1. ZnGa3 (Pm-3m, no. 221): r²SCAN E_f 0.1 eV per atom
2. Li8SrAg (R-3m, no. 166): r²SCAN E_f 0.0 eV per atom
3. K2Ag6S7 (P3): r²SCAN E_f -0.3 eV per atom
4. RhSn2 (I4/mcm): r²SCAN E_f -0.4 eV per atom
5. CsYO2 (P63/mmc): r²SCAN E_f -2.9 eV per atom
6. AlB (P63/mmc, no. 194): r²SCAN E_f 0.0 eV per atom
7. lithium astatide (Fm-3m, no. 225): r2SCAN+rVV10 E_f -1.1 eV per atom
8. Hf2BN (R3m, no. 160): r²SCAN E_f -1.4 eV per atom
9. FeHF4 (Imma, no. 74): r2SCAN+U E_f -2.2 eV per atom
10. PtPoI (P42/mmc, no. 131): r2SCAN+rVV10 E_f -0.3 eV per atom
11. Pt2SbTe (R-3m): r2SCAN+rVV10 E_f -0.3 eV per atom
12. KPt7(CN)15 (C2, no. 5): r²SCAN E_f 0.1 eV per atom
13. KBaBi (P63/mmc, no. 194): HSE06 E_f -0.9 eV per atom
14. hexagonal zinc metatitanate: r2SCAN+rVV10 E_f -2.7 eV per atom [experiment: formation enthalpy -309.1 kcal/mol (298 K)]
15. La2MnCrO6 (C2/m): r²SCAN E_f -3.1 eV per atom
16. Hg(NH2)F (Pmma, no. 51): HSE06+D3 E_f -0.7 eV per atom